polar Pca2₁ ZrO2 containing Nd on 6.25% of cation sites together with compensating O-site vacancies on 1.56% of O sites, (111) film at 0% biaxial strain, one quasi-random Zr30Nd2O63 cell / r2SCAN+rVV10 / mean Bader charge of Zr 2.69 e